Simulation summary

Task: estimate the MACE-MPA-0 (machine-learned potential) result for Y4LiZn (space group No. 123).
Answer: minimum optical phonon frequency ω_min at the Γ point (imaginary modes negative) 63.23 cm⁻¹

Task: estimate the GAM result for WAlO4 (space group C2/m).
Answer: theoretical min. direct gap 1.222 eV

Q: What does hybrid DFT (HSE06) give for Al2AsSbO8 (space group No. 65)?
A: The minimum optical phonon frequency ω_min at the Γ point (imaginary modes negative) is 174.4 cm⁻¹.

Task: estimate the PET-OMat-S (machine-learned potential) result for PdCuIn4 (space group I422) (remark: without LO-TO splitting).
Answer: top zone-centre optical mode 177 cm⁻¹

Q: What does DFT (r2SCAN) give for HfInTe2 (space group No. 166)?
A: The formation energy per atom is -0.6 eV atom⁻¹.

Q: What does hybrid DFT (HSE06) give for InGaAlN3 (space group P3m1) (at 10 GPa)?
A: The theoretical band gap Eg is 2.1 eV.

Q: What does Stillinger-Weber (force field) give for ordered CdSe0.4Te0.6 (space group No. 160) (remark: without LO-TO splitting)?
A: The top zone-centre optical mode is 242 cm⁻¹.

Task: estimate the ωB97X result for KCoSe2 (space group No. 160).
Answer: theoretical min. direct gap 6.360 eV

Q: What does DFT (r2SCAN) give for GaAl3AsSb3 (space group R3m)?
A: The cell parameter a is 4.275 Å, the lattice constant c is 41.89 Å, the D_calc is 4.441 g/cm³, the average nearest-neighbour interatomic distance is 2.587 Å, the minimum first-shell distance around Ga is 2.632 Å and the first-shell Ga bond distance (max.) is 2.647 Å.

Task: estimate the hybrid DFT (HSE06) result for Y2ZnGa (space group No. 38).
Answer: formation energy per atom -0.5 eV atom⁻¹

Task: estimate the vdW-DF-cx result for ZnSiPAs (space group No. 24) (remark: doubtful: it includes the strain energy of another functional's geometry).
Answer: formation energy per atom -0.2 eV atom⁻¹

Q: What does GAM give for HfZr2CN2 (space group No. 71)?
A: The V/N is 12 Å³/atom.

Task: estimate the DFT (LDA) result for AgZn2AlSO3 (space group No. 8).
Answer: electron effective mass m* 0.20 m_0

Task: estimate the DFT-PBEsol result for RbNa2H3 (space group No. 71) (constrained to the CsNa2H3 lattice).
Answer: minimum optical phonon frequency ω_min at the Γ point (imaginary modes negative) 65.74 cm⁻¹, mean electronic dielectric constant ε∞ 3.056 and isotropically averaged refractive index n(λ → ∞) 1.748

Q: What does DD-RSH-CAM give for ScS2 (space group No. 12)?
A: The theoretical band gap Eg is 2.6 eV.

Task: estimate the DFT (r2SCAN) result for SrMgAlNbO6 (space group F-43m).
Answer: V/N 11 Å³/atom